First-principles data

formula & space group & case & method & remark & calculated band gap energy at the crystal face [eV] \\
\hline
calcium pyroborate (Ca2B2O5) & P21/c & (10-3) slab, terminated by O (out of CaBO4), with CaBO3 (out of CaBO4) and CaBO beneath & r2SCAN meta-GGA & - & 4.70 \\
Ba2SiTe2Se2 & P21/m & (011) slab, BaTe-terminated, with Se beneath & r2SCAN+rVV10 & - & 1.88 \\
Al(OH)2Br·2H2O & C2/c & (110) slab, H-terminated, with Br beneath & r2SCAN+rVV10 & - & 4.91 \\
IrInBa4O8 & Cmmm & (010) slab, O-terminated, with Ba2O beneath & r2SCAN meta-GGA & - & 0.34 \\
BiMnO5As & P-1 & (100) slab, BiO-terminated, with O beneath & r2SCAN+U & - & 2.53 \\
PtZnF6 & R-3 & (11-26) slab, terminated by 2 F (out of 3 F), with F (out of 3 F) and ZnPt beneath & r2SCAN meta-GGA & - & 1.72 \\
UFeSe3 & Cmcm & (010) slab, terminated by a half-occupied layer of Fe, with Se beneath & r2SCAN meta-GGA & - & 0.28 \\
BaGe2P2 & P42mc & (100) slab, terminated by a half-occupied layer of Ba, with Ge beneath & r2SCAN meta-GGA & - & 0.58 \\
BaSrTiSe4 & P21/m & (001) surface, ending in Ba over Se & r2SCAN+rVV10 & - & 2.04 \\
BaSr2Mn2Si4O14 & C2 & (100) surface, ending in half a plane of BaMn2 over 2 O & r2SCAN+U & - & 0.80 \\
farringtonite-type cobalt orthophosphate & P21/c & (001) slab, terminated by a half-occupied layer of Co, with O beneath & r2SCAN+U & - & 2.52 \\
FeBa2O4 & P21/c & (010) slab, BaO-terminated, with BaO beneath & r2SCAN+U & - & 1.00 \\
CrCaP2O7 & P-1 & (101) slab, terminated by a half-occupied layer of O, with Cr beneath & r2SCAN+U & - & 1.31 \\
Ca2BN2F & Pnma & (001) slab, Ca-terminated, with N beneath & r2SCAN meta-GGA & - & 3.02 \\
Nb2Ca4O9 & P21/c & (10-1) slab, O-terminated, with CaO2 beneath & r2SCAN meta-GGA & - & 2.59 \\
cubic antiperovskite Mg3SbN & - & (210) slab, terminated by a half-occupied layer of MgSb, with Mg2N beneath & r2SCAN meta-GGA & - & 1.22 \\
Y2CaS4 & Pnma & (100) slab, terminated by a half-occupied layer of S, with a half-occupied layer of S, Y, Ca, Y, S, S, S, S, Y, Ca, Y and 2 S beneath & r2SCAN meta-GGA & - & 1.93 \\
TlPrMo2O8 & P4/nnc & (112) surface, ending in O over O and O & r2SCAN meta-GGA & 4f levels left out & 3.58 \\
Dy4B4O11F2 & C2/c & (20-1) slab, BOF-terminated, with O beneath & r2SCAN meta-GGA & 4f levels left out & 4.89 \\
silver bismuth disulfide (AgBiS2) & R-3m & (0001) slab, terminated by a half-occupied layer of Ag, with S beneath & r2SCAN meta-GGA & - & 0.68 \\
monoclinic zirconium oxide & P21/c & (001) slab, O-terminated, with O and Zr beneath & r2SCAN meta-GGA & - & 3.94 \\
VAgCaO4 & Pnma & (001) slab, terminated by a half-occupied layer of O, with a half-occupied layer of O, Ag, V, 2 O, Ca, Ca, 2 O, V, Ag and 2 O beneath & r2SCAN meta-GGA & - & 2.51 \\
BaZn2Si2O7 & Cmcm & (111) surface, ending in Ba over 2 O & r2SCAN meta-GGA & - & 3.89 \\
AuBaSeF & Cmme & (110) slab, terminated by a half-occupied layer of Au, with BaSeF beneath & r2SCAN meta-GGA & - & 1.99 \\